DFT results

- amorphous In-Ga-O with In:Ga = 1:5, Ga atom (bonded to 4 O; 2.89 Å from the defect) at an O vacancy holding two H (charge 0; as two H on metals; the missing O was bonded to 3 Ga; nearest metals Ga at 2.0 Å, Ga at 2.1 Å, Ga at 2.5 Å, Ga at 3.4 Å and In at 3.5 Å): r²SCAN (remark: not checked against measurements; a learned potential made the glass; with the core hole its sign may differ) Ga 1s binding energy shift in the initial-state approximation, relative to the Ga mean in the pristine film -0.12 eV, initial-state Ga 1s core-level binding energy shift relative to the same atom in the defect-free structure -0.04 eV
- amorphous Ga-Zn-O with Ga:Zn = 5:1, Ga atom (bonded to 4 O; 3.89 Å from the defect) at interstitial H (charge +1; as a hydroxyl; nearest metals Ga at 2.3 Å, Zn at 2.3 Å, Ga at 2.6 Å, Ga at 2.7 Å and Ga at 2.8 Å): r²SCAN (remark: not checked against measurements; a learned potential made the glass; includes a lasting rearrangement of the glass; without the cell's charged background, about 0.2 eV higher per unit of positive charge; with the core hole its sign may differ) Ga 1s binding energy shift in the initial-state approximation, relative to the Ga mean in the pristine film 0.27 eV, initial-state Ga 1s core-level binding energy shift relative to the same atom in the defect-free structure 0.01 eV